Computed values

Within DFT-PBEsol, triclinic Mg4SnGeSi2O12 in P1, triclinic is found to have a hole conductivity effective mass (directional harmonic mean) of 4.243 m₀.
Within optB88-vdW, Sn2ZrPbO6 in Fm-3m is found to have a hole conductivity effective mass (directional harmonic mean) of 0.483 m₀.
Within DFT-r2SCAN, tetragonal GeSc2Se2Te2 in I-4m2, tetragonal is found to have a hole conductivity effective mass (directional harmonic mean) of 0.218 m₀.
Within DFT (LDA), a 2D slab of TiPt2S2Se4 (uniaxial strain of +1% parallel to the shortest primitive vector) is found to have a hole conductivity effective mass (directional harmonic mean) of 0.321 m₀.
Within DFT (LDA), orthorhombic Cs2Ga2Br3Cl3 in Fmm2, orthorhombic is found to have a hole conductivity effective mass (directional harmonic mean) of 0.479 m₀.
Within optB88-vdW, Mo4SSe7 in P3m1 (-1.6% biaxial strain in the (0001) plane) is found to have a hole conductivity effective mass (directional harmonic mean) of 1.320 m₀.
tetragonal NaBiTi2O6 in P4mm, tetragonal ((001) plane strained biaxially by +1%) was studied in PW91 (remark: doubtful), where its hole conductivity effective mass (directional harmonic mean) equals 1.557 m₀.
trigonal In2O3 in P3_121, trigonal ((11-20) plane strained biaxially by +0.5%) was studied in RPBE (remark: doubtful), where its hole conductivity effective mass (directional harmonic mean) equals 2.027 m₀.
When unstrained CdTe (F-43m) is measured, the hole mass is 0.63 m_e. wurtzite CdTe in P63mc (+1% uniaxial strain along [1-100]) was studied in SCAN, where its hole conductivity effective mass (directional harmonic mean) equals 0.215 m₀.
Sc2GaAl3N6 in Cm (-2% biaxial strain in the (100) plane) was studied in DFT-PBE, where its hole conductivity effective mass (directional harmonic mean) equals 0.388 m₀, its ΔE vs. the undeformed cell equals 13.27 meV atom⁻¹ and its mean in-plane stress (negative in compression) equals -10.96 GPa.
Within DFT-r2SCAN, monoclinic GdGaAl2O6 in Cm, monoclinic is found to have a hole conductivity effective mass (directional harmonic mean) of 1.899 m₀ and a largest local spin magnetic moment μ_spin of 6.755 Bohr magnetons.
orthorhombic Mg2ZnO3 in Immm, orthorhombic (under biaxial strain of +4.5% in the (001) plane, other dimensions fixed) was studied in DFT-PBE (remark: doubtful), where its hole conductivity effective mass (directional harmonic mean) equals 2.962 m₀.
Within GLLB-SC, willemite-II Si3N4 in I-43d (+1.5% uniaxial strain along [111]) (remark: doubtful) is found to have a hole conductivity effective mass (directional harmonic mean) of 1.477 m₀.
Within DFT-PBE, BaSrHf2O6 in Fm-3m (remark: doubtful: the cell's symmetry or starting geometry may have kept it from a lower structure) is found to have a hole conductivity effective mass (directional harmonic mean) of 1.183 m₀.
Within DFT-PBEsol, monoclinic In2GeHfO7 in Cm, monoclinic (remark: doubtful) is found to have a hole conductivity effective mass (directional harmonic mean) of 3.734 m₀.
cubic RbGaO2 in Fd-3m, cubic (under biaxial strain of +2% in the (001) plane, other dimensions fixed) was studied in DFT-PBEsol (remark: doubtful), where its hole conductivity effective mass (directional harmonic mean) equals 2.055 m₀ and its mean in-plane stress (negative in compression) equals 3.283 GPa.
cubic perovskite PbTiO3 was studied in DFT-PBE, where its hole conductivity effective mass (directional harmonic mean) equals 0.450 m₀.
Within DFT-r2SCAN, wolframite-type MgWO4 in P2/c, monoclinic (remark: doubtful) is found to have a hole conductivity effective mass (directional harmonic mean) of 3.999 m₀.
orthorhombic W3MoS8 in Imm2, orthorhombic (+2% strain along [100], no Poisson relaxation) was studied in vdW-DF-cx, where its hole conductivity effective mass (directional harmonic mean) equals 0.618 m₀.
monoclinic VPO5 in C2/m, monoclinic (+3% shear, axes [010] and [100]) was studied in DFT-PBEsol, where its hole conductivity effective mass (directional harmonic mean) equals 2.315 m₀, its ΔE vs. the undeformed cell equals 0.349 meV atom⁻¹ and its shearing stress (τ) equals 0.300 GPa.
WMoTe4 in Cc was studied in rev-vdW-DF2, where its hole conductivity effective mass (directional harmonic mean) equals 1.442 m₀.
orthorhombic CrAlO2Cl2 in Pmm2, orthorhombic was studied in LDA+U (remark: doubtful), where its hole conductivity effective mass (directional harmonic mean) equals 1.123 m₀.
Cs2Ag2TiTe4 in P42/mcm was studied in DFT-PBEsol (remark: doubtful), where its hole conductivity effective mass (directional harmonic mean) equals 0.386 m₀.
Within DFT-PBE, monoclinic Sc3SbSeTe5 in Cm, monoclinic is found to have a hole conductivity effective mass (directional harmonic mean) of 0.371 m₀.
Within DFT-PBE, trigonal SnZrSi2O8 in P3m1, trigonal is found to have a hole conductivity effective mass (directional harmonic mean) of 2.170 m₀.
monoclinic HfSn2GeO8 in Cm, monoclinic was studied in DFT-PBE (remark: doubtful), where its hole conductivity effective mass (directional harmonic mean) equals 5.861 m₀.
In experiments on unstrained ZnS (phase not stated), the hole mass is 0.59 m_e. 10H-ZnS in P6_3mc, hexagonal ((0001) plane strained biaxially by -0.8%) was studied in DFT-r2SCAN, where its hole conductivity effective mass (directional harmonic mean) equals 0.468 m₀, its ΔE vs. the undeformed cell equals 1.347 meV atom⁻¹ and its mean in-plane stress (negative in compression) equals -1.286 GPa.
Within DFT-r2SCAN, trigonal Na3Li3Sb2 in P3m1, trigonal (using the Na3Li3As2 cell parameters) is found to have a hole conductivity effective mass (directional harmonic mean) of 0.480 m₀.
orthorhombic K4ZnP2 in C222_1, orthorhombic ((001) plane strained biaxially by +3%) was studied in TPSS (remark: doubtful), where its hole conductivity effective mass (directional harmonic mean) equals 1.485 m₀.
Within GFN1-xTB (tight binding), orthorhombic W3MoSe8 in Pmm2, orthorhombic (+1.5% strain applied along the [010] axis) is found to have a hole conductivity effective mass (directional harmonic mean) of 0.979 m₀, a ΔE vs. the undeformed cell of 0.938 meV atom⁻¹ and a uniaxial stress σ (positive in tension) of 0.987 GPa.
Within r2SCAN+D3(BJ)-ATM, ZrSn3S8 in R-3m is found to have a hole conductivity effective mass (directional harmonic mean) of 0.882 m₀.
AlBNP in P-6m2 was studied in mBJ, where its hole conductivity effective mass (directional harmonic mean) equals 0.326 m₀.